DFT results

With ωB97M-V//r2SCAN+rVV10, we obtain for Sn(NMe2)4 adsorbed on hydroxylated monoclinic ZrO2(-111), with 4.5 bridging OH per nm² (coverage 0.75 per nm², intact) (remark: not checked against measurements; a bond of the surface opens) an Ead (negative values indicate attraction to the surface) of -2.38 eV. With r2SCAN+rVV10, we obtain for wurtzite AlN with Mg on 8.33% of the cation sites and Hf on 8.33% of the cation sites ((0001) film at 0% biaxial strain, one quasi-random Al40Mg4Hf4N48 cell) (remark: this method missed its lab check) a thickness coupling coefficient kt² of 11.1 %. With r2SCAN+rVV10, we obtain for Pca2_1-phase HfO2(001) (polar axis c, with water at a chemical potential of -1.0 eV from a free molecule's energy at 0 K, lowest termination found, mean of both sides, with H⁺ taken off on the polarization's positive face and H⁺ added on its negative one) (remark: this method missed its lab check) a surface energy of 1.05 J/m². Calculations on Si–N bond cleavage in Si(NH2)3-NHCH3 (a cluster model of SiCN) by OH⁻ in aqueous solution (with 3 extra explicit water molecules and 1 M etchant, via an associative route) with ωB97M-V/SMD//B3LYP-D4 (remark: this method missed its lab check) yield a Gibbs free energy of the reactant complex relative to the separated reactants at 25 °C of 24.5 kJ/mol, a Gibbs free energy of the first transition state (Si-O bond formation) relative to the separated reactants at 25 °C of 75.2 kJ/mol, a Gibbs free energy at 25 °C of adduct intermediate Int1 referenced to the infinitely separated reactants of 46.4 kJ/mol, a ΔG of the second intermediate vs. separated reactants (adduct, 25 °C) of 26.8 kJ/mol and a product-complex free energy at 25 °C, referenced to the free reactants of -27.3 kJ/mol.